At the DD-PBE0 on HSE06 geometries level, the Ni_La defect in hexagonal La₂O₃ (+1 charge state, spin-2, near-Cs symmetry) (remark: a lower, rearranged state exists) shows a net spin on all the La atoms of 0.02 electrons, a net spin on all the Ni atoms of 2.06 electrons and a net spin on all the O atoms of 1.93 electrons.

According to rev-vdW-DF2, SiH₂N(CH₃)₂(ads) on CoSi₂(110) with Co/Si termination has a net Bader charge on the adsorbate of -0.08 e, a work function change on adsorption (one adsorbate per 1.21 nm²) of -0.70 eV and a highest harmonic wavenumber of the adsorbate of 3010 cm-1.